Computed values

* Si(001)-(2×1) slab with the remaining surface sites passivated by hydrogen, band of the bend of H bonded to Ge and Si (mixed with the bend of GeH bonded to two Si; the lower in wavenumber of 2 such; one mode per cell) at the reacting site after the step Cl* + H* → HCl(g) (with both atoms from the first of two neighbouring top atoms that aren't dimerised (SiH-Cl and GeH-H); each site atom also has an outer H), 2.4 nm² cell: rev-vdW-DF2 (remark: not checked against measurements; the product may have lower forms) I_IR per cell (E ⊥ surface) 0.0 km/mol